First-principles data

With DFT-r2SCAN, we obtain for a Zn₂SrCs₂S₄(010) slab [C2/m, No. 12] (film thickness 8.1 Å) a valence band maximum below the vacuum level of 4.27 eV.

With rev-vdW-DF2, we obtain for a Zn₂IrGe(0001) slab [P6₃/mmc, No. 194] (film thickness 8.2 Å) a mean density of states in a window of roughly ±0.2 eV centred on EF of 0.253 states/eV per atom.

With DFT-PBEsol, we obtain for a sheet of Sn2GeS2Se4 an average distance from each atom to its closest neighbor of 2.539 Å, a vertical height h between the lowest and highest atoms of 3.211 Å, a cell length a of 7.363 Å, a unit-cell edge length b of 9.698 Å, an average distance from Sn to its 6 nearest neighbors of 2.640 Å and an average distance from Ge to its 6 nearest neighbors of 2.550 Å.

Calculations on TiRh5Ga4 [P4/mmm] with PET-OMAD-S (machine-learned potential) yield a cell volume per atom of 13.6 A^3/atom.

Calculations on Ga₄MgBa [P6/mmm, No. 191] with TPSS yield a mean density of states in a window of roughly ±0.4 eV centred on EF of 0.465 states/eV per atom.

With DFT-PBEsol, we obtain for a (010) film of MoPt2Si2Ge (about 9 Å thick (on the ordered crystal's own axes), with Sn for the outermost Si) a mean density of states in a window of roughly ±0.2 eV centred on EF of 0.866 states/eV per atom.

Calculations on a (110) surface slab of AlCo₂Mn (thickness ≈ 10 Å) with PBEsol+DMFT yield a calculated band gap of 0.00 eV.

With DFT-HSE06, we obtain for a CrMo₂W(110) slab [P4mm, No. 99] (film thickness 8.7 Å) a mean density of states in a window of roughly ±0.2 eV centred on EF of 0.529 states/eV per atom.

Calculations on the (001) surface of ScTiP [P4/nmm] (14.1 Å film) with HSEsol yield a workfunction of 2.44 eV.

Calculations on iron at the ruthenium position (FeRu) in RuB (ruthenium monoboride) [Immm, No. 71] (6.25% Fe-doped) with DFT-r2SCAN yield a cell length a of 2.905 Å, a unit-cell edge length b of 4.915 Å, a lattice parameter c of 5.684 Å, an avg. dopant–NN distance (6 neighbors) of 2.125 Å and a relative change in volume per atom of -1.092 %.

Calculations on fluorine at the oxygen position (FO) in PdRb₂O₂ [Immm, No. 71] (substituted fraction x = 1/14) with DFT-r2SCAN yield a substitutional energy of -0.79 eV.

Calculations on the neutral selenium vacancy (VSe) in a sheet of PdPtTe₃Se (supercell size: 24 atoms, reference: pure elements) with DFT-HSE06 (remark: doubtful: it includes the strain energy of another functional's geometry) yield a formation enthalpy of 0.42 eV.

Calculations on Hg3SSe2 [Cmc21] with PET-OMAD-S (machine-learned potential) yield a formation enthalpy of -0.20 eV/atom.

With SCAN, we obtain for a TiHfB₄(100) slab [I4̄m2, No. 119] (film thickness 4.8 Å) (remark: doubtful: it includes the strain energy of another functional's geometry) an E_surf of 3.88 J m⁻².

With MACE-MPA-0 (machine-learned potential), we obtain for LiSr4Ta3O12 [Im-3m] a cell volume per atom of 13.4 A^3/atom.

With r²SCANh, we obtain for cadmium at the silver position (CdAg) in BiAgCaSr [F4̄3m, No. 216] (substituted fraction x = 1/8) (remark: doubtful) a total magnetic moment per cell of 1 Bohr magnetons.

Calculations on a (110) surface slab of Ta₂S₃ (≈11 Å thick, Ta → Nb substitution at the outermost Ta sites) with DFT-r2SCAN (remark: doubtful: so small a gap may close between the k-points) yield a calculated band gap of 0.04 eV.

With DFT-r2SCAN, we obtain for a CuPdCa₃(010) slab [P2₁/m, No. 11] (film thickness 6.3 Å) a mean density of states in a window of roughly ±0.2 eV centred on EF of 0.605 states/eV per atom.

Calculations on PdIrGe₂ [Pmn2₁, No. 31] with DFT-HSE06 yield a calculated band gap of 0.00 eV.

Calculations on a two-dimensional crystal of Re₂SSe₃ [P1̄, No. 2] (N = 3 layers) with optB88-vdW yield an electron affinity of 4.16 eV.

With HSEsol, we obtain for an Ir₅TiSc₄(110) slab [P4/mmm, No. 123] (film thickness 4.4 Å) (remark: doubtful: it includes the strain energy of another functional's geometry) an E_surf of 2.14 J m⁻².

With DFT-PBEsol, we obtain for the (010) surface of Pb2CdSSe2 [Imm2] (8.9 Å film) an E_surf of 0.28 J m⁻².

With DFT-HSE06, we obtain for Mo₂Pb₃CaO₁₀ [Pmm2, No. 25] a median optical transition energy of 7.517 eV.

Calculations on a neutral Na vacancy (site 2 of 2) in Na2MnSiO4 [Pc] (32-atom cell) with r²SCAN+rVV10 yield a total magnetic moment per cell of 19 Bohr magnetons and a maximum local spin moment of 4.091 Bohr magnetons.